Calculated properties

TiAg3 [P63/mmc], -1% biaxial strain in the (0001) plane by r2SCAN-L (remark: doubtful) → mean atomic volume 17.4 Å³/atom